First-principles data

- rhombohedral FrTe2O6 (R-3m, no. 166): HSE06 hybrid DFT calculated smallest direct gap 1.50 eV, calculated electronic band gap Eg with SOC included 1.47 eV, calculated minimum vertical band gap in the presence of SOC 1.50 eV